LAK predicts that Si3GeO8 (P2_12_12) (remark: doubtful: it includes the strain energy of another functional's geometry) has an enthalpy of mixing ΔH_mix from the P212121 end members SiO2 and GeO2 of 12.16 meV per atom.